{"formula": "ullmannite-type IrSbSe", "sg": "P2_13, cubic", "case": "193Ir Mössbauer spectrum", "xc": "DFT-r2SCAN", "isomer shift against Ir metal (Ir) [mm/s]": -0.67}
{"formula": "chromium vanadium oxide (CrV3O9)", "sg": "C2/c, monoclinic", "xc": "r²SCAN+U", "bulk modulus [GPa]": 44}
{"formula": "calcium gold zinc nitride (Ca2AuZnN)", "sg": "P2_1/m, monoclinic", "xc": "DFT-r2SCAN", "states at the Fermi level per eV per atom of its element (Ca 3d)": 0.29, "states at the Fermi level per eV per atom of its element (Au 5d)": 0.025, "states at the Fermi level per eV per atom of its element (Zn 3d)": 0.009, "states at the Fermi level per eV per atom of its element (N 2p)": 0.19}
{"formula": "barium lanthanum silver sulfide (BaLaAgS3)", "sg": "C2/m, monoclinic", "xc": "r²SCAN+rVV10", "volume [Å³ per atom]": 26.3}
{"formula": "intermetallic RuIrZn", "sg": "I4mm, tetragonal", "xc": "DFT-r2SCAN", "interband ε2 (0.5 eV)": 46, "interband ε2 (0.75 eV)": 52, "interband ε2 (1 eV)": 67, "interband ε2 (1.25 eV)": 49, "interband ε2 (1.5 eV)": 30, "interband ε2 (2 eV)": 31}
{"formula": "intermetallic TiV2Pt", "sg": "P4_2/mmc, tetragonal", "xc": "DFT-r2SCAN", "nearest neighbours (V–V) [Å]": 2.42, "nearest neighbours (Ti–Ti) [Å]": 2.44, "nearest neighbours (V–Pt) [Å]": 2.71}
{"formula": "intermetallic Zr4MnPd", "sg": "P4/mcc, tetragonal", "xc": "DFT-r2SCAN", "energy of formation [eV per atom]": -0.23}
{"formula": "In3SnSe6", "sg": "P21/m", "xc": "r²SCAN+rVV10", "remark": "elastically unstable", "elastic constant (C46) [GPa]": -5.6}
{"formula": "rubidium lanthanum neptunium telluride (Rb2LaNpTe4)", "sg": "P2/m, monoclinic", "xc": "r²SCAN+rVV10", "energy above hull [meV/atom]": 2, "cohesive energy [eV/atom]": 4.19, "density [g/cm³]": 5.53, "formation energy with spin-orbit coupling [eV/atom]": -1.553}
{"formula": "ordered Mg0.5Zn2.5Ti2", "sg": "P4/mmm, tetragonal", "xc": "DFT-r2SCAN", "width of hyperbolic range [eV]": 0.00, "mean interband ε2 from 800 to 2500 nm": 29}
{"formula": "BaRhIn3Sn", "sg": "Pmma", "xc": "DFT-r2SCAN", "elastic constant (C11) [GPa]": 84.8, "elastic constant (C12) [GPa]": 36.9, "elastic constant (C13) [GPa]": 21.1, "elastic constant (C22) [GPa]": 95.2, "elastic constant (C23) [GPa]": 43.9, "elastic constant (C33) [GPa]": 62.1}
{"formula": "manganese niobium molybdenum oxide (MnNbMoO6)", "sg": "P4_2nm, tetragonal", "xc": "r²SCAN+U", "electrons per atom (filled shells, Mn 3d)": 5.1, "band centre from the valence band top (filled shells, Mn 3d) [eV]": -2.74, "electrons per atom (filled shells, Nb 4d)": 2.5, "band centre from the valence band top (filled shells, Nb 4d) [eV]": -5.27, "electrons per atom (filled shells, Mo 4d)": 3.5, "band centre from the valence band top (filled shells, Mo 4d) [eV]": -4.75}
{"formula": "calcium titanium platinum silicide (Ca2TiPt4Si3)", "sg": "P-4m2, tetragonal", "xc": "DFT-r2SCAN", "electrons per atom (filled shells, Ti 3d)": 2.9, "band centre from the Fermi level (filled shells, Ti 3d) [eV]": -2.34, "electrons per atom (filled shells, Pt 5d)": 9.0, "band centre from the Fermi level (filled shells, Pt 5d) [eV]": -4.36, "electrons per atom (filled shells, Si 3p)": 3.2, "band centre from the Fermi level (filled shells, Si 3p) [eV]": -3.92}
{"formula": "ScGe3", "sg": "Cmcm", "xc": "DFT-r2SCAN", "permittivity at 633 nm (ε1)": -10, "permittivity at 633 nm (ε2)": 28}
{"formula": "BNH2Br2", "sg": "Cmc2_1, orthorhombic", "xc": "r²SCAN+rVV10", "field gradient Vzz (Br) [×10²¹ V/m²]": 45.8, "field gradient's asymmetry (Br)": 0.09, "quadrupole coupling size (Br) [MHz]": 342, "highest NQR line (Br) [MHz]": 171}
{"formula": "intermetallic BaMg3Pt2", "sg": "C2/m, monoclinic", "xc": "DFT-r2SCAN", "states at Fermi level with spin-orbit coupling [per eV per atom]": 0.34}